Calculated properties

1. Ag2AlGaS4 [I-4]: PET-MAD-S 1.6 (machine-learned potential) bulk modulus 63 GPa
2. trigonal antimony triiodide: r²SCAN+D3(BJ) (remark: doubtful) lattice constant c 20.82 Å, mean distance from the Sb site to its 6 nearest neighbours 3.033 Å; vs lab value: c = 20.9 Å (BiI3 type)